{"formula": "Mn3NiSn8", "sg": "P422", "xc": "BEEF-vdW", "remark": "not the ground state; doubtful: it includes the strain energy of another functional's geometry", "energy of mixing from NiSn2 and MnSn2 in the I4/mcm structure [meV/atom]": 19.90}